First-principles data

Compound, Symmetry, System, Theory, Remark, Result
non-crystalline In–Ga–Zn oxide with [In]:[Ga]:[Zn] = 1:1:2, -, "O atom (neighbours Zn at 1.88 Å (which has 4 O), In at 2.18 Å (6 O), In at 2.18 Å (6 O), In at 2.27 Å (6 O); 2.42 Å from the defect) with the most spin in its sphere at interstitial H (charge 0; as H on metal; nearest metals Zn at 1.7 Å, In at 1.8 Å, Zn at 2.7 Å, Ga at 3.3 Å and In at 3.4 Å)", HSE06 on r2SCAN geometries, a learned potential made the glass; the structure isn't a minimum in HSE06; this form is never the stable one in HSE06, net s spin on the atom (in its PAW sphere) 0.005 electrons; net p spin on the atom (in its PAW sphere) 0.258 electrons
iodine adatom on the aluminum-terminated RuAl(100) surface, -, -, rev-vdW-DF2, -, shortest bond from adsorbate I to surface Al 2.65 Å
the gas-phase dissociative ionization e⁻ + Rh(MeCp)(C2H4)2 → Rh(C2H4)2⁺ + MeCp + 2 e⁻, -, -, r2SCAN-D4//ωB97X-D3(BJ), not checked against measurements; a ground state's spin is unsure, thermochemical threshold energy at 0 K 10.20 eV
amorphous In-Zn-O with In:Zn = 1:1, -, "Zn atom (bonded to 4 O; 2.95 Å from the defect) at an O vacancy holding two H (charge 0; as two H on metals; the missing O was bonded to 3 In and 1 Zn; nearest metals Zn at 1.9 Å, In at 2.1 Å, In at 2.2 Å, In at 2.7 Å and Zn at 3.2 Å)", LAK on r2SCAN geometries, such values missed their lab check; a learned potential made the glass, quadrupole coupling C_Q of ⁶⁷Zn 10.9 MHz
"silicon (001) (clean, 2x1 reconstruction)", -, "band of the As-H stretch of AsH2 bonded to Ge (the lower in wavenumber of 2 such; one mode per cell) at the reacting site after the step AsH3(g) → AsH2* + H* (at neighbouring atoms of two dimers in one row (bare Ge and bare Ge)), A_cell = 2.4 nm²", rev-vdW-DF2, the product may have lower forms, mean length of the stretching bonds 1.543 Å
"methylated a-SiO2 representing SiOCH, with surface densities of 2.8 nm⁻² for Si-CH3 and 1.4 nm⁻² for OH", -, "reaction OH* + MeSO3H → O3SMe* + H2O (MeSO3H = methanesulfonic acid), slab cell with a surface area of 1.45 nm²", optB88-vdW//r2SCAN+rVV10, not checked against measurements; one patch of a glass that a learned potential made; the slab may have a lower form, reaction energy (from the separated reactants to the adsorbed products) -0.76 eV; reaction energy (from the separated reactants to the separated products) -0.31 eV; desorption energy of the gaseous product 0.45 eV
ordered Mg0.5Zn0.5Ag, Fm-3m, "orientation-averaged, single crystal, diffuse surface scattering (p = 0)", RPBE + a Boltzmann size-effect model, not checked against measurements; its bulk resistivity comes from a calculation that missed its lab check, thin-film resistivity at 295 K (5 nm thick) 14.0 μΩ cm; thin-film resistivity at 295 K (10 nm thick) 10.0 μΩ cm; thin-film resistivity at 295 K (20 nm thick) 7.84 μΩ cm; thin-film resistivity at 295 K (50 nm thick) 6.48 μΩ cm
one Mn atom on free-standing monolayer 1H-WS2 with two neighbouring empty S columns, -, where it lands, r2SCAN+rVV10, -, Bader charge of Mn 0.62 e; Hirshfeld moment of Mn 3.85 μB; net spin moment 3 μB; shortest Mn-W distance 2.56 Å; shortest Mn-S distance 2.62 Å